r2SCANh predicts that Ag₃La₁₂LiGe₄S₂₈ (P3) has a ΔE_f of -1.9 eV per atom. r²SCAN predicts that InPtMg (F4̄3m) has a density of 8.79 g cm⁻³, an E_hull (compound itself excluded from the hull) of 13 meV atom⁻¹, an energy of cohesion of 3.94 eV per atom and an electronic density of states at the Fermi level N(E_F) of 0.43 per eV per atom. r²SCAN gives Ta₂K₃O₇ (I4/mmm) a B_0 of 106 GPa. r²SCAN gives delafossite RhCuO₂ a B_0 of 184 GPa. r2SCAN+rVV10 predicts that pyrite-type MgSe₂ (Pa3̄) has a ΔE_f of -1.0 eV per atom. r²SCAN gives C14 Al₂Hf a cell volume per atom of 17 Å³ per atom. r2SCAN+rVV10 gives FeBa₁₅P₄₈ (P1) (remark: the magnetic order is undecided) a net magnetization of 0.1 Bohr magnetons per atom. r²SCAN gives Cu₆Pd₆Sr (Immm) a net magnetization of 0.0 Bohr magnetons per atom. r²SCAN predicts that In₂Y₆N (Fm3̄m) (remark: the magnetic order is undecided) has a maximum on-site magnetic moment of 0.03 μ_B, a magnetic polarization J of 0.03 T and an absolute value of the spin polarization at E_F of 15 %. r²SCAN gives a neutral O vacancy in Bi8Rh8O27 (R3m) (O-rich) a formation enthalpy of 1.7 eV. r²SCAN gives MgSnF6 (R-3) a cell volume per atom of 13 Å³ per atom. GGA-PBEsol predicts that the (311) surface of Ti3Cd3O (Fd-3m) has a surface energy per unit area of 1.1 J/m^2. r²SCAN predicts that ZrSc₄O (R3̄m) has a Wulff-averaged surface energy of 1.31 J/m^2, a Wulff area fraction of the main facet family of 35 %, a particle flatness (Wulff model) of 1.001, a Wulff shape elongation of 1, a sphericity of the Wulff shape of 0.94 and a 5 nm particle formation energy of -0.832 eV per atom. r2SCAN, against HSE06's band edges gives interstitial N in Sr3Ga3SbSi2O14 (P321) a donor level below the CBM of 3.31 eV, an acceptor level above the VBM of 3.26 eV and a depth of the deepest CTL from the closest band edge of 2.25 eV. r²SCAN predicts that the neutral K vacancy in TlAuK (Pnma) has a change in net magnetic moment per vacancy of 0.00 μ_B. r²SCAN predicts that the (1 0 3) face of Cd₂Au₄Na (I4/mmm) has a surface energy per unit area of 0.8 J/m^2. r2SCAN0 predicts that zircon-type ZrSiO₄ has a calculated band gap of 7.7 eV. As measured, ZrSiO4 (I41/amd) has a band gap of 6.5 eV (body-centred tetragonal, approximate experimental value). r²SCAN gives Ni27GeSi26 (Pm-3m) a ΔE_f of -0.2 eV per atom. r²SCAN gives the (213̄1) face of Ni₆LiSi₄ (P6̄m2) (spin-paired calculation) a surface energy per unit area of 1.8 J/m^2. r2SCAN+U predicts that SrCaCoP₂O₈ (P1̄) has a cell volume per atom of 13 Å³ per atom. r2SCAN+rVV10 predicts that the (130) surface of Sr2ZnP2 (Cmc21) has a surface energy per unit area of 0.8 J/m^2. r2SCAN+rVV10 predicts that the (1 0 0) face of WBiBaKO₆ (F4̄3m) (against: GaAs) (remark: about 1.9 eV more on a face of like energy; a learned potential puts a cut that couldn't be used 0.07 J/m² lower; the crystal distorts in a learned potential) has a semi-local DFT ionization potential (IP) of 3.58 eV and an electron affinity at the semilocal level of 1.35 eV. r²SCAN predicts that Bi₂MgLa₂ (I4/mmm) has a ΔE_f of -1.0 eV per atom. revTPSS gives an interstitial H atom in Mg₂Ba (P6₃/mmc) (remark: in a cell of 12 atoms) an E_b of one added H atom of 0.40 eV and a relaxation volume Ω_rel of an interstitial hydrogen atom of 2.5 Å^3. r2SCANh predicts that Ti₅Zn₄SiO₁₆ (Cm) has a calculated E_g^dir of 3.52 eV, a density of 4.75 g cm⁻³ and an E_hull (compound itself excluded from the hull) of 88 meV atom⁻¹. r²SCAN predicts that an interstitial F atom in zeta-Ti₄N₃ (remark: with one N atom pushed out of its site, with the framework broken) has an E_b of one added F atom of 3.18 eV. r2SCAN+rVV10 gives GdSiI (P-3m1) a ΔE_f of -1.2 eV per atom. DD-r2SCANH with spin-orbit coupling gives Cd₃SiO₅ (tricadmium silicate) (P4/nmm) a DD-r²SCANH direct–fundamental gap difference E_g,dir − E_g of 0.00 eV. r2SCANh predicts that NaAsS₂ (P2₁/c) has a net magnetization of 0.0 Bohr magnetons per atom. r²SCAN predicts that the (101̄1) face of GaNd₂Te (R3̄m) has an E_vac − E_F of 2.9 eV. r²SCAN gives Al₁₉Co₆ (C2/m) a ΔE_f of -0.3 eV per atom. HSE gives MgCu₂SiTeSe₃ (Cm) a calculated band gap of 1.8 eV.